Calculated properties

HSE06-D3(BJ)//r2SCAN+rVV10 gives the etch step *AlCl + HCl(g) → *AlCl-Cl + H (on 1 Cl) (HCl splitting its H-Cl bond; once the site has reacted with 1 HCl) on bare amorphous Al2O3 (at a site with one Al that starts bonded to O at 1.71, O at 1.79, O at 1.82 and Cl at 2.11 Å, 1.11 nm² cell) (remark: not checked against measurements; one patch of a glass that a learned potential made; other bonds change too) an energy of the same dissociation relative to the separated reactants, product in its lowest-energy structure found even if bonded otherwise than in the equation of -1.01 eV. rev-vdW-DF2//r2SCAN+rVV10 predicts that the etch step *PH + HCl(g) → Cl (on 1 In) + *PH-H (HCl splitting its H-Cl bond; once the site has reacted with 1 HCl) on bare InP(110) (1.47 nm² cell) (remark: not checked against measurements; other bonds change too) has an energy of the same dissociation relative to the separated reactants, product in its lowest-energy structure found even if bonded otherwise than in the equation of -0.71 eV.